DFT results

WNi (P4/mmm, No. 123) by DFT-PBEsol -> lattice constant a 2.650 Å, lattice constant c 3.690 Å, density 15.55 g/cm³, mean distance to the nearest neighbour 2.629 Å, shortest distance between two atoms 2.629 Å
Sc2GaAlN4 (R3m), neutral N vacancy (next to 6 Sc), 32-atom cell by DFT-PBE -> mean outward shift of the defect site's first shell of neighbours 0.049 Å, largest shift of a host atom 0.051 Å
(100) NiCoBaAs$_2$ surface (I$\bar{4}$m2, No. 119), 4.0 Å thick film by DFT-PBEsol -> net magnetic moment 0.15 μB per atom
Sn$_3$Si$_{15}$Ge$_{17}$Sb (R3m, No. 160) by DFT-r2SCAN (remark: doubtful) -> largest spin moment on one atom 0.013 μB
Ge3Si (Cm), neutral Ge vacancy (site 9 of 9), 36-atom cell by DFT-PBEsol -> mean outward shift of the defect site's first shell of neighbours -0.275 Å, largest shift of a host atom 0.502 Å
Nb2TaCN2 (I4mm) by DFT (LDA) -> density of states within about 0.2 eV of the Fermi level 0.435 states/eV per atom
SnK$_2$O$_3$ (Pnma, No. 62), neutral missing Sn atom, supercell of 24 atoms by DFT-r2SCAN -> computed widest gap near the Fermi level 1.266 eV, computed gap between filled and empty levels 0.000 eV
Zn$_5$Ag$_5$Sr$_2$ (P6mm, No. 183), Pd substitutional on Ag (6-fold site), with 20% palladium by DFT (LDA) (remark: doubtful) -> density of states within about 0.4 eV of the Fermi level 0.476 states/eV per atom
GaIn$_2$Te$_2$Se (P3m1, No. 156), Pb substitutional on In (next to 6 Te), with 12.5% lead by DFT-PBEsol -> density of states within about 0.4 eV of the Fermi level 0.415 states/eV per atom
(110) rock-salt ZnO surface (Fm$\bar{3}$m, No. 225), 9.2 Å thick film by DFT-PBE -> mean distance to the nearest neighbour 2.067 Å, distance between the film's outermost nuclei 7.556 Å, shortest distance between two atoms 2.041 Å
PbSnO$_2$ (P4/nmm, No. 129), sheet, 3-layer by rev-vdW-DF2 (remark: doubtful) -> electron affinity 2.65 eV
(100) Zn$_2$MgSeTe$_2$ surface (Imm2, No. 44), 4.3 Å thick film by PBE0@PBE -> ionization potential 6.52 eV
MoWSSe$_3$ (Cm, No. 8), neutral Se self-interstitial, supercell of 24 atoms by PBE0@PBE -> computed widest gap near the Fermi level 1.430 eV, computed gap between filled and empty levels 1.430 eV
ScGeSbTe$_4$ (R3m, No. 160), Sn substitutional on Sb, sublattice concentration 1/4 by MACE-MPA-0 (machine-learned potential) (remark: doubtful: it includes the strain energy of another functional's geometry) -> substitution energy -0.64 eV
(010) WV surface (Cmmm, No. 65), 11.0 Å thick film by DFT-PBEsol -> computed band gap 0.00 eV
Co$_2$Rh, (001) film, around 12 Å thick, {110} surface in the parent cubic setting by WC -> density of states within about 0.2 eV of the Fermi level 1.476 states/eV per atom, spin polarisation near the Fermi level -31.69 %, largest spin moment on one atom 1.791 μB